Simulation summary

PbCl2-type barium chloride by PBEsol => G_Hill 12.43 GPa, Hill-averaged Young's modulus 33.16 GPa, isotropic Poisson ratio (VRH) 0.334, longitudinal wave velocity of the polycrystalline aggregate 3.508 km s⁻¹, transverse acoustic velocity vT in polycrystalline form 1.751 km s⁻¹
defect chalcopyrite ZnGa2Se4 (I-4) by PBEsol => G_Hill 26.30 GPa, Hill-averaged Young's modulus 65.50 GPa, elastic constant C11 63.49 GPa, elastic constant C12 30.02 GPa, elastic constant C13 33.05 GPa, elastic constant C33 67.12 GPa
lithium zinc phosphide (LiZnP) (F-43m) by PBEsol => G_Hill 55.10 GPa, Hill-averaged Young's modulus 131.1 GPa, elastic constant C11 135.2 GPa, elastic constant C12 38.17 GPa, elastic constant C44 60.00 GPa, isotropic Poisson ratio (VRH) 0.190
Zn2SeO (P-4m2) by PBEsol => G_Hill 29.87 GPa, Hill-averaged Young's modulus 80.90 GPa, maximum zone-centre phonon frequency ω_max of the modelled cell 388.3 cm-1, isotropic Poisson ratio (VRH) 0.354, longitudinal wave velocity of the polycrystalline aggregate 4.821 km s⁻¹, transverse acoustic velocity vT in polycrystalline form 2.290 km s⁻¹
BeLiPS4 (I-4) by PET-OMat-S (machine-learned potential) => G_Hill 20.66 GPa, Hill-averaged Young's modulus 52.11 GPa, elastic constant C11 63.70 GPa, elastic constant C12 14.59 GPa, elastic constant C13 30.21 GPa, elastic constant C33 49.89 GPa
AlB2-type NbB2 (P6/mmm) by PET-OMat-S (machine-learned potential) => G_Hill 203.0 GPa, Hill-averaged Young's modulus 484.3 GPa, elastic constant C11 563.9 GPa, elastic constant C12 87.63 GPa, elastic constant C13 165.8 GPa, elastic constant C33 407.5 GPa [experimental value: Young's modulus 630 GPa]
ferroelectric lithium tantalate by PET-OMAD-S (machine-learned potential) => G_Hill 89.24 GPa, Hill-averaged Young's modulus 217.2 GPa, elastic constant C11 229.3 GPa, elastic constant C12 51.94 GPa, elastic constant C13 82.73 GPa, elastic constant C33 266.2 GPa [experimental value: shear modulus 92.02 GPa (trigonal, 298 K, Hill average of measured adiabatic single-crystal elastic constants), Young's modulus 200 GPa (approximate value), C11 229.8 GPa (single crystal), C12 47 GPa (single crystal, 298 K), C13 81.2 GPa (single crystal, constant electric field), C33 271 GPa (single crystal, 298 K, constant electric field)]
SrMg2Sb2 (C2/m) by PBEsol => G_Hill 26.97 GPa, Hill-averaged Young's modulus 66.31 GPa, maximum zone-centre phonon frequency ω_max of the modelled cell 273.1 cm-1, isotropic Poisson ratio (VRH) 0.229, longitudinal wave velocity of the polycrystalline aggregate 4.252 km s⁻¹, transverse acoustic velocity vT in polycrystalline form 2.520 km s⁻¹